DFT results

Q: What does r²SCAN give for a neutral V_{Si} center (8-fold site) in Zr5Si4 (P6_3/mcm, #193) (36-atom cell)?
A: The density of states within about 0.4 eV of the Fermi level is 0.511 states/eV per atom.

Q: What does r2SCAN+rVV10 give for Te substituting for Br (6-fold site) in Hg2NBr (P63/mmc) (1 in 8)?
A: The theoretical gap between filled and empty levels is 0.000 eV.

Q: What does WC give for PdSi2P3 (Imm2, #44)?
A: The density of states within about 0.4 eV of the Fermi level is 0.154 states/eV per atom.

Task: estimate the vdW-DF-cx result for Na2IrO4 (C2/m).
Answer: net moment 0.14 μB per atom

Task: estimate the PBEsol+DMFT result for a Pt_{Al} center (next to 6 Al and 8 Ru) in Ru2Al3 (I4/mmm, #139) (16.7% Pt).
Answer: largest lasting moment of a d shell in the paramagnet 0.091 μB and largest instantaneous moment of a d shell 1.435 μB

Task: estimate the HSE result for the (001) surface plane of CsI2Br (Pnma, #62) (9.7 Å film).
Answer: theoretical band gap 3.08 eV

Task: estimate the GGA-PBEsol result for the (010) surface plane of InSbTe4 (C2/m, #12) (8.6 Å film).
Answer: surface energy 0.37 J/m²

Task: estimate the v2-sregTM result for a C_{N} center (site 3 of 6) in ZrTiN2 (P4mm, #99) (1 in 24).
Answer: density of states within about 0.4 eV of the Fermi level 0.397 states/eV per atom

Task: estimate the SevenNet-0 (machine-learned potential) result for K10PdPtAg2O4 (I4/mmm).
Answer: transverse speed of sound in a polycrystal 1.850 km/s and elastic Debye temperature 197.2 K

Q: What does HSE give for Ti5Ru6Al (Immm, #71)?
A: The theoretical band gap is 0.00 eV.

Q: What does GGA-PBEsol give for the (010) surface plane of Ag2TlAsS4 (I222, #23) (6.8 Å film)?
A: The ionization potential is 5.31 eV.

Task: estimate the GGA-PBEsol result for a P_{O} center (6-fold site) in BaLa2PdO5 (P4/mbm, #127) (1 in 20).
Answer: theoretical widest gap near the Fermi level 1.415 eV and theoretical gap between filled and empty levels 0.000 eV